AsP3 [Pm], sheet, 4 layers by DFT (LDA) (remark: doubtful) => WF 4.52 eV
NiSi2Y2 (010) [C2/m, #12], 8.3 Å film by vdW-DF3-opt2 => WF 3.83 eV
ScZr4N4 [I4/m], (001) surface, 9.1 Å film by DFT-r2SCAN => WF 2.58 eV
BiGa4In, (11-20) slab, about 7 Å thick, with Sn for the outermost Ga by N12 => WF 3.40 eV
Rh5V (010) [Cmmm, #65], 5.6 Å film by v2-sregTM => WF 4.81 eV
In6LaNi4 (001) [I-42m, #121], 14.2 Å film by DFT-PBEsol => WF 4.34 eV
Ti2InN [R3m], (11-20) surface, 4.6 Å film by DFT-r2SCAN => WF 3.74 eV
GeSnTe2, Sb replacing Te (5-fold site) in a sheet, 1 in 18 by DFT-PBEsol (remark: doubtful) => WF 4.14 eV
AsHgP (11-20) [P3m1, #156], 10.5 Å film by DFT-r2SCAN => WF 4.76 eV
LaScSe2 (11-20) [R-3m, #166], 15.9 Å film by HSE12s => WF 2.63 eV
K2O4OsRb (100) [I-4m2, #119], 15.8 Å film by rMS-RPBEl => WF 3.03 eV
Au3Cu2 (001) [Immm, #71], 22.5 Å film by DFT-r2SCAN => WF 4.99 eV
P4W (001) [C2/c, #15], 10.9 Å film by DFT-PBEsol => WF 4.97 eV
CaGa4V2 (101) [I4/mmm, #139], 12.1 Å film by DFT-HSE06 => WF 4.66 eV
MgYRh [P-62m], (10-10) surface, 18.8 Å film by TASK => WF 2.45 eV
Au4Bi2Ge (010) [P21/m, #11], 9.2 Å film by DFT-PBEsol => WF 4.66 eV
In2Mg2SrZn2 (11-20) [R-3m, #166], 9.2 Å film by r2SCAN+D3(BJ)+SOC => WF 3.79 eV
Ba3Ge2Mg (100) [Ibam, #72], 11.5 Å film by DFT-r2SCAN => WF 2.72 eV
Ag5Ga4 (110) [I4/mmm, #139], 7.0 Å film by DFT-HSE06 (remark: doubtful) => WF 4.39 eV
VW8 (100) [I4/mmm, #139], 18.8 Å film by DFT-r2SCAN => WF 4.19 eV
Ta3Mo [P4/nmm], (101) surface, 9.4 Å film by DFT-r2SCAN => WF 3.70 eV
NbVS5 [P21/m], sheet, 2 layers by r2SCAN+D3(BJ)-ATM => WF 4.93 eV
LaScPt2Ge2 [P-3m1], (10-10) surface, 7.6 Å film by DFT-PBEsol => WF 4.65 eV
Nb2TaW8 (001) [C2/m, #12], 6.9 Å film by DFT-r2SCAN => WF 3.79 eV
Al3Ru4W (100) [I4/mmm, #139], 10.6 Å film by r2SCAN+SOC => WF 4.88 eV
GaPdY2 (110) [Fm-3m, #225], 5.0 Å film by DFT-HSE06 => WF 3.29 eV
Pd4Sn (100) [Fdd2, #43], 9.6 Å film by DFT-PBEsol (remark: doubtful: the cells may differ in a second way, such as a distortion that only some of them made, so their differences needn't come from the stated change) => WF 5.04 eV
AuBaPd2 (10-10) [R-3m, #166], 6.7 Å film by MS-B86bl => WF 3.07 eV
Ni2Ti3 (110) [P4/mmm, #123], 8.4 Å film by DFT-r2SCAN => WF 3.93 eV
Sc3Zn2In [P4/mmm], (110) surface, 11.7 Å film by r2SCAN+SOC => WF 3.96 eV
Hf4NbC2N3 [Cm], (010) surface, 4.5 Å film by r2SCAN+D3(BJ) => WF 2.49 eV
N3O2Zr8 (110) [C2/m, #12], 16.5 Å film by DFT-PBEsol => WF 3.08 eV